Task: estimate the DFT-LDA result for AgPt3B (P-62m).
Answer: cell volume per atom 13.7 Å^3/atom

Q: What does r2SCAN+D4 give for Ta2CN2H2 (R-3m)?
A: The formation enthalpy is -0.74 eV atom⁻¹.

Experiment gives SiC (phase not stated) a work function of 3.5 eV (thermionic emission).
Task: estimate the r2SCAN meta-GGA result for the (211) face of SiC (carborundum) (Pa-3).
Answer: vacuum work function 4.85 eV

Task: estimate the RPBE result for A15 GaMo3(100) (slab: large).
Answer: ΔE_N (RPBE) -1.35 eV, ΔE_O (RPBE) -1.36 eV and difference in energy of adsorption (N minus O) at the GGA-RPBE level 0.01 eV

Task: estimate the r2SCAN meta-GGA result for Na2MgSnSi4O12 (C2).
Answer: net magnetization 0.00 μ_B/atom

Task: estimate the r2SCAN meta-GGA result for Zr9N10(0001) (P6_3/mmc).
Answer: vacuum work function 5.64 eV

Q: What does HSE06 hybrid DFT give for Y4Sr3O9 (C2/m)?
A: The cell volume per atom is 15.1 Å^3/atom.

Task: estimate the r2SCAN+rVV10 result for Hg2GeTe2Se2(130) (C2).
Answer: γ_surf 0.40 J/m^2